{"formula": "H interstitial near the nitrided SiO2/4H-SiC interface on the polar faces", "case": "1.5 Å into the amorphous SiO2 from interface 1, the Si face, (0001), of 4H-SiC against nitrided SiO2, bonded to 1 C at charge +2, bonded to 1 C at charge -1", "xc": "HISS", "remark": "one site in one model; includes a wider rearrangement of the stack; not converged with the cell's size; the same calculation in HSE06 missed its lab check", "ε(+1/0) − E_VBM, 4H-SiC [eV]": 1.85}